First-principles data

compound  symmetry  case  theory  volume [A^3/atom]
orthorhombic MnFeSn  Pnma  biaxially strained by -3.6% in the (001) plane  PBEsol  13.9
rhombohedral LiVC2O6  R-3  -  r2SCAN  9.2